r2SCAN+U gives ZnMoF$_{5}$ in C2/c an electron band mass of 0.64 m_0. r2SCAN+U gives AgNiF$_{3}$ in R-3 a Weiss constant θ of 0.97 K. r2SCAN meta-GGA gives Au$_{2}$SnBi in Pm an Au–Bi nearest-neighbor distance of 2.87 Å and an Au–Sn nearest-neighbor distance of 2.88 Å. r2SCAN+rVV10 predicts that KLi$_{2}$AcAs$_{2}$ in P-3m1 has a VB1–VB2 splitting of 0.00 eV. r2SCAN meta-GGA predicts that SrAgIn in Imm2 has a L* of 84, a CIE a* of 0.00, a CIELAB yellow-blue coordinate b* of 4 and a CIE 1976 a,b chroma of 4. r2SCAN+rVV10 gives Cd$_{2}$At$_{3}$Br in Pmm2 a computed E$_{gap}$ of 1.53 eV. r2SCAN meta-GGA predicts that Co$_{2}$CuSi$_{2}$ in P4/mbm has a Co 3d partial density of states at the Fermi level per eV per Co atom of 0.38, a Cu 3d partial density of states at the Fermi level per eV per Cu atom of 0.045 and a Si 3p partial density of states at the Fermi level per eV per Si atom of 0.11. r2SCAN meta-GGA gives MoNi$_{2}$Rh in Pmmn a bare conduction-electron plasma energy E$_{p}$ of 3.65 eV, a minimum unscreened plasma energy over polarizations of 2.78 eV, a position of the lowest plasmon resonance of 10.61 eV, a Q$_{LSP}$ (−ε′/ε″) at 633 nm of 0.01, a solar absorptance of an opaque sample of 33 % and a light transmittance τ$_{v}$ of a 10 nm layer of 8 %.